DFT results

With PBEsol, we obtain for a neutral He interstitial defect (He_i) in orthorhombic KGa (No. 62) (32-atom cell) a D(E) averaged from about 0.4 eV below to about 0.4 eV above EF of 0.333 states/eV per atom. With PBEsol, we obtain for monoclinic Ca2CoC2N2 (No. 15) (remark: doubtful: it relaxed to a cell whose proportions differ from the given one's by over 8%) a D(E) averaged from about 0.4 eV below to about 0.4 eV above EF of 0.293 states/eV per atom. Calculations on a substitutional Cd impurity at the Cu site (Cd_Cu) (site 1 of 4) in trigonal Pt4PdCu7 (No. 164) (14.3% Cd) with HSE12s yield a D(E) averaged from about 0.4 eV below to about 0.4 eV above EF of 0.317 states/eV per atom. Calculations on a substitutional Tl impurity at the Al site (Tl_Al) (4-fold site) in tetragonal Sr2Ag4ZnAl3 (No. 115) (1 in 12) with PBEsol yield a D(E) averaged from about 0.4 eV below to about 0.4 eV above EF of 0.539 states/eV per atom. Calculations on tetragonal MgLaCuGa2 (No. 119) with r2SCAN-L yield a D(E) averaged from about 0.4 eV below to about 0.4 eV above EF of 0.495 states/eV per atom. With OFR2, we obtain for monoclinic RuIr2Cu2Al4 (No. 5) a D(E) averaged from about 0.4 eV below to about 0.4 eV above EF of 0.648 states/eV per atom. With r2SCAN, we obtain for a substitutional Al impurity at the Zn site (Al_Zn) (site 1 of 3) in orthorhombic Ba2MgAg3Zn4 (No. 21) (1 in 12) a D(E) averaged from about 0.4 eV below to about 0.4 eV above EF of 0.559 states/eV per atom. Calculations on Zr substituting for Sc (3-fold site) in Sc4InN3 (P63/mmc) (1 in 24) with r2SCAN yield a D(E) averaged from about 0.4 eV below to about 0.4 eV above EF of 0.252 states/eV per atom.